First-principles data

## Pt6CoNiSi8 (Cm)
PET-OMat-S (machine-learned potential) results
cell volume per atom: 14 Å3/atom

## ordered In0.4Ga0.2Al0.4P(010) surface (Cm), 7.9 Å film
HSE06@PBE results
calculated min. direct gap: 2.364 eV

## ordered In0.75Ga0.25Se0.75S0.25 (Pm)
PET-OMat-S+D3(BJ) (machine-learned potential) results
shear modulus (VRH average): 16.53 GPa
E_Hill: 41.85 GPa
highest zone-center phonon frequency of the computed cell: 282.4 cm^-1
excess enthalpy over a mechanical mixture of Pm In3GaSe4 and Pm In3GaS4: 0.112 meV/atom

## Ge2NiPt(010) surface (Pmc21), 6.0 Å film
DFT (PBEsol) results
work function Φ: 4.8 eV

## B1 BiY(110) surface, 11.0 Å film
DFT (PBEsol) results
electronic DOS in a window of about ±0.2 eV centered on the Fermi energy: 0.333 states/eV per atom

## InAlAsP (Pmm2), neutral P vacancy, 32-atom cell
DFT (PBE) results
calculated largest energy gap near the Fermi level: 0.712 eV
calculated energy gap between occupied and unoccupied states: 0.000 eV

## CsCl-type MoTa, substitutional niobium on the tantalum site, 1 in 16
DFT (PBEsol) results
lattice parameter along the a axis: 3.197 Å
average nearest-neighbor distance at the 8-coordinate dopant site: 2.765 Å
lattice volume change on a per-atom basis: 0.006 %

## BiLa2Sb(11-20) surface (R-3m), 4.6 Å film
DFT (PBE) results
remark: doubtful: it includes the strain energy of another functional's geometry
surface energy: 0.8 J m⁻²